Cu₃Al(0001) (space group P6₃/mmc), t_film = 8.4 Å by r2SCAN meta-GGA -> ⟨dNN⟩ 2.558 Å, slab thickness d between the centres of the outermost atoms 6.461 Å, minimum interatomic distance 2.554 Å
Pt₄NiCu₅, slab model of the (100) surface, ~13 Å thick, indexed on the ordered crystal's axes, outermost Cu replaced by Ru by DFT (PBEsol) -> ⟨dNN⟩ 2.550 Å, vertical distance between the top and bottom atoms 11.60 Å, nearest-neighbour separation between a substitutional atom and the host film 2.536 Å
PtAg₃Zn₄(110) (space group P4/mmm), t_film = 8.2 Å by r2SCAN meta-GGA -> ⟨dNN⟩ 2.652 Å, slab thickness d between the centres of the outermost atoms 6.598 Å, minimum interatomic distance 2.541 Å
Ca4Au2Ge (space group R-3m), (10-11) surface, 8.6 Å film by r2SCAN meta-GGA -> ⟨dNN⟩ 2.963 Å, slab thickness d between the centres of the outermost atoms 7.380 Å, minimum interatomic distance 2.898 Å
LiLuSTe(112̄0) (space group P3m1), t_film = 12.2 Å by HSE06 hybrid DFT -> ⟨dNN⟩ 2.532 Å, slab thickness d between the centres of the outermost atoms 10.98 Å, minimum interatomic distance 2.337 Å
ScBi4SbTe9 (space group Cm), sheet, 2 layers by r2SCAN+D3(BJ) -> ⟨dNN⟩ 3.000 Å, vertical distance between the top and bottom atoms 18.10 Å, mean interlayer spacing ⟨d⟩ 10.50 Å
ScPdCuSn(110) (space group F4̄3m), t_film = 6.8 Å by r2SCAN meta-GGA -> ⟨dNN⟩ 2.738 Å, slab thickness d between the centres of the outermost atoms 4.740 Å, minimum interatomic distance 2.701 Å
Ga₃N₂P(112̄0) (space group P3m1), t_film = 10.2 Å by r2SCAN meta-GGA -> ⟨dNN⟩ 1.983 Å, slab thickness d between the centres of the outermost atoms 9.896 Å, minimum interatomic distance 1.843 Å
Mn6Co5Ga (space group Cmmm), (010) surface, 18.1 Å film by r2SCAN meta-GGA -> ⟨dNN⟩ 2.479 Å, slab thickness d between the centres of the outermost atoms 16.47 Å, minimum interatomic distance 2.446 Å
SmCo2Si2 (space group I4/mmm), (101) surface, 7.2 Å film by DFT (PBEsol) -> ⟨dNN⟩ 2.337 Å, slab thickness d between the centres of the outermost atoms 6.217 Å, minimum interatomic distance 2.141 Å
CaPd₄P₂(001) (space group P4₂/mnm), t_film = 9.2 Å by r2SCAN meta-GGA -> ⟨dNN⟩ 2.471 Å, slab thickness d between the centres of the outermost atoms 7.602 Å, minimum interatomic distance 2.344 Å
CaMg₅Ag₂(010) (space group Immm), t_film = 4.3 Å by r2SCAN meta-GGA -> ⟨dNN⟩ 2.808 Å, slab thickness d between the centres of the outermost atoms 3.182 Å, minimum interatomic distance 2.720 Å
Sc₂PdAg(110) (space group P4/mmm), t_film = 7.0 Å by r2SCAN meta-GGA -> ⟨dNN⟩ 2.785 Å, slab thickness d between the centres of the outermost atoms 4.715 Å, minimum interatomic distance 2.653 Å
Ti₄MoN₄(100) (space group I4/m), t_film = 9.9 Å by r2SCAN meta-GGA -> ⟨dNN⟩ 2.016 Å, slab thickness d between the centres of the outermost atoms 9.336 Å, minimum interatomic distance 1.924 Å
ordered SnSe₁.₅Te₀.₅ (space group Pm), isolated sheet, 1L by HSE06+D3 -> ⟨dNN⟩ 2.733 Å, vertical distance between the top and bottom atoms 3.353 Å, cell parameter a 3.889 Å, lattice constant b 6.705 Å
Co₂AgAl(112̄0) (space group P3m1), t_film = 5.4 Å by r2SCAN meta-GGA -> ⟨dNN⟩ 2.429 Å, slab thickness d between the centres of the outermost atoms 4.357 Å, minimum interatomic distance 2.307 Å
Hg₂ZnS₃(100) (space group Cmc2₁), t_film = 18.1 Å by HSE06 hybrid DFT -> ⟨dNN⟩ 2.406 Å, slab thickness d between the centres of the outermost atoms 16.26 Å, minimum interatomic distance 2.337 Å
ZrMoGe(010) (space group Pnma), t_film = 3.5 Å by r2SCAN meta-GGA -> ⟨dNN⟩ 2.493 Å, slab thickness d between the centres of the outermost atoms 2.216 Å, minimum interatomic distance 2.208 Å
PbSn₄S₅(100) (space group I4), t_film = 4.6 Å by HSE06 hybrid DFT -> ⟨dNN⟩ 2.543 Å, slab thickness d between the centres of the outermost atoms 3.547 Å, minimum interatomic distance 2.462 Å
ordered W₀.₆Mo₀.₄S₂ (space group Cm), isolated sheet, 1L by r2SCAN+D3(BJ) -> ⟨dNN⟩ 2.402 Å, vertical distance between the top and bottom atoms 3.119 Å, cell parameter a 3.172 Å, lattice constant b 27.47 Å
AlGeO3 (space group P-31m), (10-10) surface, 4.2 Å film by HSE06 hybrid DFT -> ⟨dNN⟩ 1.781 Å, slab thickness d between the centres of the outermost atoms 2.966 Å, minimum interatomic distance 1.759 Å
AuAgIn₄(101) (space group P4/mmm), t_film = 15.1 Å by r2SCAN meta-GGA -> ⟨dNN⟩ 2.835 Å, slab thickness d between the centres of the outermost atoms 13.28 Å, minimum interatomic distance 2.812 Å
Pd5Te (space group Cmmm), (010) surface, 11.5 Å film by r2SCAN meta-GGA -> ⟨dNN⟩ 2.736 Å, slab thickness d between the centres of the outermost atoms 9.393 Å, minimum interatomic distance 2.694 Å
Mg₄LaIr₂(100) (space group P4₂/mnm), t_film = 12.6 Å by r2SCAN meta-GGA -> ⟨dNN⟩ 2.691 Å, slab thickness d between the centres of the outermost atoms 11.45 Å, minimum interatomic distance 2.559 Å